rock salt AlN with Mg on 6.25% of the cation sites and Mo on 2.08% of the cation sites, stress-free, one quasi-random Al44Mg3MoN48 cell by r2SCAN+rVV10 (remark: this method missed its lab check) => E − Ewz 246.9 meV per formula unit
ZnO in the flat-layer P6_3/mmc-type hexagonal structure (planarity imposed), 4.17% of cation sites occupied by Co, stress-free, one quasi-random Zn46Co2O48 cell by PBEsol (remark: not checked against measurements; a structure has almost no gap, so the k-mesh may be too coarse) => E − Ewz 121.8 meV per formula unit